crystal, symmetry, method, result
Rh2PtZn3, P4/mmm, DFT (r2SCAN), (ρλ)_max (worst transport axis) 14.2 ×10⁻¹⁶ Ω m²
LaMgIrSi2, I-4m2, DFT (r2SCAN), (ρλ)_max (worst transport axis) 23.2 ×10⁻¹⁶ Ω m²
La2YTe4, Imma, r²SCAN+rVV10, (ρλ)_max (worst transport axis) 40.9 ×10⁻¹⁶ Ω m²
Sn5SbTe4, I4/m, r²SCAN+rVV10, (ρλ)_max (worst transport axis) 28.8 ×10⁻¹⁶ Ω m²
CmTiO4, P2/c, DFT (r2SCAN), (ρλ)_max (worst transport axis) 78.5 ×10⁻¹⁶ Ω m²; spin polarisation of the current 100 %
Ca3Ag2Sn3, Cmcm, DFT (r2SCAN), (ρλ)_max (worst transport axis) 36.3 ×10⁻¹⁶ Ω m²
In3Sn2Bi2, Immm, r²SCAN+rVV10, (ρλ)_max (worst transport axis) 12.7 ×10⁻¹⁶ Ω m²
LaAgC, C2/m, DFT (r2SCAN), (ρλ)_max (worst transport axis) 37.5 ×10⁻¹⁶ Ω m²
Hf5ZrIn6, Cmmm, DFT (r2SCAN), (ρλ)_max (worst transport axis) 17.8 ×10⁻¹⁶ Ω m²
YbNi3, R-3m, DFT (r2SCAN), (ρλ)_max (worst transport axis) 17.3 ×10⁻¹⁶ Ω m²; spin polarisation of the current 44 %
EuBi2, Cmcm, r²SCAN+rVV10, (ρλ)_max (worst transport axis) 115 ×10⁻¹⁶ Ω m²
Sc2Pd7Au3, Fmmm, DFT (r2SCAN), (ρλ)_max (worst transport axis) 33.7 ×10⁻¹⁶ Ω m²
Sr3Fe2RuO9, P-3m1, r²SCAN+U, (ρλ)_max (worst transport axis) 127 ×10⁻¹⁶ Ω m²; spin polarisation of the current 100 %
La4Ru2Ag5, P2/m, DFT (r2SCAN), (ρλ)_max (worst transport axis) 33.5 ×10⁻¹⁶ Ω m²
Ni3GeP, Cm, DFT (r2SCAN), (ρλ)_max (worst transport axis) 18.8 ×10⁻¹⁶ Ω m²
Ba3Rh3In, Cmcm, DFT (r2SCAN), (ρλ)_max (worst transport axis) 44.8 ×10⁻¹⁶ Ω m²
V5SiC2, I4/mcm, DFT (r2SCAN), (ρλ)_max (worst transport axis) 17.4 ×10⁻¹⁶ Ω m²
La2Pt3Zn2, Cmcm, DFT (r2SCAN), (ρλ)_max (worst transport axis) 23.4 ×10⁻¹⁶ Ω m²
Sr8Sb5Te, I-4, r²SCAN+rVV10, (ρλ)_max (worst transport axis) 59.8 ×10⁻¹⁶ Ω m²
Ti4MoGa3, I4/mmm, DFT (r2SCAN), (ρλ)_max (worst transport axis) 25.9 ×10⁻¹⁶ Ω m²
Rh2Zn2Ga, P4/mbm, DFT (r2SCAN), (ρλ)_max (worst transport axis) 37.7 ×10⁻¹⁶ Ω m²
La3RhSn3Ge2, P-62m, DFT (r2SCAN), (ρλ)_max (worst transport axis) 30.9 ×10⁻¹⁶ Ω m²
SrCrN3, P2_1/m, DFT (r2SCAN), (ρλ)_max (worst transport axis) 180 ×10⁻¹⁶ Ω m²; spin polarisation of the current 99 %
ScCr2S4, Imma, DFT (r2SCAN), (ρλ)_max (worst transport axis) 97.8 ×10⁻¹⁶ Ω m²; spin polarisation of the current 100 %